Computed values

r2SCAN meta-GGA predicts that an O atom (bonded to 4 In; 3.73 Å from the defect) at interstitial H (charge -1; as H on metal; nearest metals In at 1.9 Å, In at 2.0 Å, In at 2.9 Å, In at 3.1 Å and In at 3.1 Å) in amorphous In2O3 (remark: such values missed their lab check; a learned potential made the glass; usually not the lowest form at this charge) has a C_Q(¹⁷O) of -1.79 MHz and an electric field gradient asymmetry parameter of 0.40.
PBEsol on rescaled r2SCAN geometries gives a freestanding 1.86-nm-thick (100)-oriented thin film of cubic nickel monoaluminide (Pm-3m, No. 221) (13 atomic layers thick, Al-terminated top and bottom, current in the [011] direction at 300 K) (remark: not checked against measurements) a Sharvin conductance per unit width of 24.4 G₀/nm, a Sharvin conductance per unit cross section G$_{Sh}$/A of 1.02 ×10¹⁵ S/m², a (G$_{bal}$/A)/(G$_{bal}$/A)_bulk of 0.985 and a relative conductivity σ/σ$_{bulk}$ (constant-τ approximation, same τ for both) of 0.947.
r2SCAN meta-GGA gives Os replacing Si (Os$_\text{Si}$) in α-quartz silica (P3$_{2}$21, No. 154) (N↑ − N↓ equivalent to 2 μB at q = -2 and 3 μB at q = -3) (remark: an unsure charge correction; this method missed its lab check) a (2-/3-) triple acceptor level above the valence band of 6.39 eV and a (2-/3-) triple acceptor level below the conduction band of 0.22 eV.
HSE06 on r2SCAN geometries gives the double Shockley-type stacking fault (DSSF) with Zhdanov notation (6,2) on (0001) in hexagonal silicon carbide (P6$_{3}$mc, No. 186) (4H polytype, Zhdanov symbol read in the direction of the Si-terminated face) (remark: not checked against measurements) a fault energy per unit area of 10.0 mJ/m².
rev-vdW-DF2 predicts that decomposition of adsorbed Ir(CH$_{2}$CCH$_{2}$)(CO)$_{3}$ to adsorbed Ir(CO)$_{3}$ and adsorbed CH$_{2}$CCH$_{2}$ on the Ir(111) surface (remark: a lower path, on which other bonds change too, may exist) has a stretched Ir-C bond length in the TS geometry (bond breaking) of 3.55 Å, an absolute value of the transition-state imaginary frequency, frozen slab of 119 cm^-1, a net charge on the adsorbate at the saddle point (Bader partitioning) of -0.30 e and a zero-point energy correction to the forward activation energy of -0.05 eV.
HSE06 hybrid DFT gives a Si dangling-bond defect with one Si–O and two Si–Si back bonds near the interface of the HfO$_{2}$/nitrided SiO$_{2}$ bilayer on (001)-oriented Si (d = 0.4 Å into Si, interface 1: upper Si(001)/SiO$_{2}$) (remark: one site in one model; this method failed its lab check) an E$_{t}$ − E$_{v}$ (0/-1), Si of 1.11 eV, a (0/-1) charge transition level below the CBM of Si of 0.02 eV, a trap energy E$_{T}$ − E$_{V}$ for the 0/-1 transition, with respect to the a-SiO$_{2}$ valence band of 4.88 eV, an energy from the 0/-1 transition level up to the amorphous SiO$_{2}$ CBM of 2.60 eV, a trap energy E$_{T}$ − E$_{V}$ for the 0/-1 transition, with respect to the a-HfO$_{2}$ valence band of 4.18 eV and an energy from the 0/-1 transition level up to the amorphous HfO$_{2}$ CBM of 1.38 eV.
DFT-LDA predicts that TiO$_{2}$ with a rutile-type crystal structure ((001) film strained to 50% of the lattice mismatch with RhO$_{2}$, space group P42/mnm, ideal rutile axes with a ≤ b) (remark: the same calculation in PBEsol on the r2SCAN+rVV10 structure missed its lab check) has an ε$_{∞}$ along a of 7.58, an ε^∞_bb of 7.58 and an optical permittivity ε$_{∞}$ along c of 8.78.
HSE06 on r2SCAN+rVV10 geometries gives wurtzite Al$_{0.75}$Sc$_{0.25}$N containing 8.33 at.% gallium relative to total cations ((0001) film, biaxial strain ε = -1%, one Al$_{32}$Sc$_{12}$Ga$_{4}$N$_{48}$ quasirandom cell, lowest-lying unconstrained +P to −P path found, 48 f.u.) a calculated VBM–CBM gap (at the transition state) of 4.55 eV.
r2SCAN meta-GGA gives S substituting for Mo at the coincidence interface of tetragonal MoSi2(110) with bcc Ta(110) (solute coverage 1 atom per 1.06 nm², 3:7 coincidence cell, 24.7° rotation, Ta strained 1.4% and -3.1%) (remark: not checked against measurements; an idealized interface, with no sites tried inside the Ta; the solute relaxes over 1 Å off that site) a min E$_{seg}$ vs. substitutional solute in bulk MoSi$_{2}$ (E$_{seg}$ < 0: segregation favored) of -3.04 eV.
r2SCAN-D4//PBE0-D3(BJ) predicts that gaseous [W(NH2)5]2 (remark: a ground state's spin is unsure) has a singlet → triplet spin-state energy ΔE of -0.9 kJ/mol.
r2SCAN meta-GGA gives an ordered substitutional alloy with B occupying 1/32 of the Si sites in silicon (Fd-3m, No. 227) (charge-neutral Si$_{31}$B cell with I-43m symmetry, under [111] uniaxial tensile stress, remaining stresses zero) (remark: past the peak, where the crystal may have given way) a stored elastic energy at 17.2% elongation of 266.4 meV/atom.
scalar-relativistic PBE0 predicts that a free pair of neutral phosphorus and cobalt atoms (zero of energy at infinitely separated atoms, lowest electronic state obtained) (remark: not checked against measurements) has an E$_{int}$ at R = 0.2 Å of 7733.9 eV, an E$_{int}$ at R = 0.25 Å of 4899.3 eV, an E$_{int}$ at R = 0.3 Å of 3197.5 eV, an E$_{int}$ at R = 0.35 Å of 2169.8 eV, an E$_{int}$ at R = 0.4 Å of 1512.2 eV and an E$_{int}$ at R = 0.45 Å of 1082.5 eV.
r2SCAN meta-GGA predicts that an ordered substitutional alloy with Ga occupying 1/6 of the Al sites in aluminum nitride (P6$_{3}$mc, No. 186) (B4 parent lattice, cell formula Al$_{5}$GaN$_{6}$, cell symmetry P31m, total charge 0, tensile axis [0001], uniaxial stress conditions) has a transverse strain along [2-1-10] at 15% tensile strain of -1.3 %, a transverse strain along [2-1-10] at 16.2% tensile strain of -1.2 % and a transverse strain along [2-1-10] at 17.5% tensile strain of -0.9 %.
PBE0-D3(BJ)/SMD//B3LYP-D4 with no outer waters predicts that the aqueous conversion of [Zn(CHO2)(H2O)5]⁺ (octahedral, singlet, ligand bound by 1 carboxyl O) to [Zn(CHO2)(H2O)3]⁺ (trigonal bipyramidal, singlet, ligand bound by 2 carboxyl O) (balanced by liquid water; ligand, in any protonation state: formate) (remark: not checked against measurements) has a standard Gibbs energy change at 25 °C of 9.2 kJ/mol.
PBE0-D3(BJ)//ωB97X-D3(BJ) gives electron-impact dissociative attachment of CCl$_{2}$Br gas forming CCl$_{2}$ and Br⁻ (remark: not checked against measurements) a thermochemical threshold E$_{th}$(0 K) of -0.80 eV.
r2SCAN+rVV10//rev-vdW-DF2 gives the surface reaction RuH$_{2}$* + H* ⟶ RuH* + H$_{2}$* on the Ru(0001) slab (remark: the same calculation in rev-vdW-DF2 missed its lab check) a barrier height from the separately adsorbed reactants of 1.11 eV.
LC-ωPBE-D3(BJ)/SMD//B3LYP-D4 predicts that HCl-induced splitting of NbO(OH)2-ONbO(OH)2 (Nb2O5 model cluster) at its Nb–O bond under aqueous conditions (via initial addition of the incoming ligand to the metal, 1 M etchant as a preformed complex, 3 added explicit waters) (remark: this method missed its lab check; the change with temperature is unreliable; the metal has fewer neighbors than in many solids, so may react far more easily than its film; the metal may hold too few waters; ωB97M-V's barriers on metals are below measured ones; forms with a further bridge, which can be much lower, were left out) has a log10 of the reaction rate per bond in 1/s from the Eyring equation at 80 °C with the preassociated etchant complex at 1 M of 4.6.
PBEsol ΔSCF on HSE06 geometries gives a Si atom (bonded to 3 O at 1.64 to 1.68 Å and 1 Si at 2.56 Å; 1.3 Å from the defect's centre; 3.8 Å into the amorphous Si4O5N2 from the interface) at an O vacancy (charge 0; 2.7 Å into the amorphous Si4O5N2 from the interface) in a stack of Si$_{4}$O$_{5}$N$_{2}$ film on the Si(001) substrate (remark: atoms' shifts narrowly missed their lab check; one small model of the interface; the frozen core made Si's shifts 12% too large in test molecules; includes this model's interface dipole) a ΔBE(Si 2p) vs. the interior mean of defect-free Si of 3.11 eV, an initial-state component of the Si 2p binding-energy shift, referenced to the average peak position inside the pristine silicon of 1.72 eV and a Si 2p XPS shift, screening part (ref. average peak position inside defect-free silicon) of 1.39 eV.
RPBE-D3(0) on r2SCAN+rVV10 geometries gives one Cl2 molecule on free-standing graphene with a six-atom hole (one ring) whose 6 rim atoms each carry one H (remark: r2SCAN+rVV10 missed its lab check on the few such cases measured; Cl comes free of the sheet; one such state, which may not be the lowest) an energy relative to the free gas (dissociated) of -0.66 eV.
PBE0-D3(BJ)//ωB97X-D3(BJ) predicts that the gas-phase dissociative electron attachment e⁻ + FeCpCl(CO) → FeCpCl⁻ + CO (remark: not checked against measurements; a ground state's spin is unsure) has a thermochemical threshold E$_{th}$(0 K) of -0.71 eV.
GGA-PBEsol predicts that wurtzite Al$_{0.67}$Sc$_{0.33}$N containing 8.33 at.% yttrium relative to total cations ((0001) film, 0% epitaxial strain, one Al$_{28}$Sc$_{16}$Y$_{4}$N$_{48}$ SQS supercell) (remark: not checked against measurements) has an ε$_{⊥}$^S (static, E ⊥ c) of 10.66 and a static dielectric constant along c at fixed strain of 15.07.
r2SCAN-D4//ωB97X-D3(BJ) gives the SiO⁺ + H + 2e⁻ channel in electron ionization of gaseous Si(O)H (remark: not checked against measurements) a thermochemical threshold E$_{th}$(0 K) of 12.52 eV.
harmonic transition-state theory on rev-vdW-DF2 predicts that the reaction cyclo[C(CHCH2)CHCHCHCH]* → cyclo[C(CCH2)CHCHCHCH]* + H* on Ru/Si-terminated CsCl-type RuSi(110) (remark: this method missed its lab check on barriers; the barrier may be too low, as DFT didn't follow the whole path) has a log10 k$_{f}$(200 °C) in s⁻¹ of 1.3, a log10 k$_{f}$(300 °C) in s⁻¹ of 3.4, a log10 k$_{f}$(400 °C) in s⁻¹ of 4.9 and a log10 of the backward rate constant in site⁻¹ s⁻¹ at 300 °C and unit coverages of 6.5.
LAK on r2SCAN geometries predicts that an In atom (bonded to 5 O; to 4 O without the defect; 3.98 Å from the defect) at interstitial H (charge -1; as H on metal; nearest metals In at 1.8 Å, In at 2.1 Å, Ga at 3.3 Å, Zn at 3.4 Å and In at 3.6 Å) in amorphous InGaZnO_x (In/Ga/Zn molar ratio 2/2/1) (remark: such values missed their lab check, which had only other elements; a learned potential made the glass; usually not the lowest form at this charge; the sign means little, as η is near 1) has a ¹¹⁵In C_Q of -336 MHz.